DFT results

Within r²SCAN+rVV10, NaBiTeSe (space group R-3m) is found to have a density of 6.24 g/cm³, an energy above competing phases of 10 meV/atom and a cohesive energy of 2.95 eV/atom. Within DFT-r2SCAN, Zn(NH₂)F (space group I4mm) is found to have a density of 2.86 g/cm³, an energy above competing phases of 19 meV/atom and a cohesive energy of 3.38 eV/atom. diamond cubic Si (space group Fd-3m) was studied in DFT-r2SCAN, where its density equals 2.32 g/cm³, its energy above competing phases equals -1 meV/atom and its cohesive energy equals 4.67 eV/atom. Experiment gives it a density of 2.33 g/cm³ (cubic, 298 K) and a cohesive energy of 4.55 eV per atom (diamond). Within DFT-r2SCAN, CoBeAl₃ (space group Cmcm) is found to have a density of 3.67 g/cm³, an energy above competing phases of 62 meV/atom, a cohesive energy of 4.12 eV/atom and a states at Fermi level of 0.26 per eV per atom. Within r²SCAN+rVV10, YBeSi₂ (space group Cmcm) is found to have a density of 3.93 g/cm³, a cohesive energy of 4.90 eV/atom and a states at Fermi level of 0.319 per eV per atom. ordered In₀.₅Ga₀.₅N (space group I-42d) was studied in r²SCAN+rVV10, where its density equals 6.67 g/cm³, its energy above competing phases equals 31 meV/atom and its cohesive energy equals 4.22 eV/atom. Mn2Co (space group I4/mmm) was studied in DFT-r2SCAN, where its density equals 7.45 g/cm³, its cohesive energy equals 3.96 eV/atom and its states at Fermi level equals 0.151 per eV per atom. Within r²SCAN+rVV10, InSbS₃ (space group Pnma) is found to have a density of 4.26 g/cm³, an energy above competing phases of 42 meV/atom and a cohesive energy of 3.43 eV/atom.